Computed values

LAK on r2SCAN geometries predicts that an O atom (bonded to 2 Ga and 2 Zn at 1.82 to 2.09 Å) in low-density amorphous InGaZnO4 (5.53 g/cm³) (pristine, quenched model 3) (remark: such values missed their lab check; a learned potential made the glass; the sign means little, as η is near 1) has a ¹⁷O NMR quadrupolar coupling parameter C_Q of -2.58 MHz.